Simulation summary

cubic Ni7Si in P4332 was studied in DFT (r2SCAN), where its mass density equals 8.71 g/cm3, its energy relative to competing phases equals 43 meV per atom, its energy of cohesion equals 4.83 eV atom⁻¹ and its electronic DOS g(EF) equals 1.17 per eV per atom.

Within DFT (r2SCAN), cubic ThW2 in Fd-3m is found to have a mass density of 15.84 g/cm3, an energy relative to competing phases of 235 meV per atom, an energy of cohesion of 7.06 eV atom⁻¹ and an electronic DOS g(EF) of 0.75 per eV per atom.